Simulation summary

According to r2SCAN+rVV10, the reaction TiBr4 → TiBr3* + Br* at a full inhibitor layer of butanethiol (bound by BuSH → C4H9S* + ½ H2; 5.6 per nm²), less one molecule per cell, on pristine TiN(100) (1.78 nm² supercell) (remark: an unconfirmed saddle; the inhibitors move aside, over an unknown barrier; the reference layer relaxed to a lower form) has a reacting Ti-Br distance at the transition state (shorter of two) of 3.24 Å, a reacting Ti-Br distance at the transition state (longer of two) of 3.49 Å and a reacting Ti-N distance at the transition state of 2.27 Å.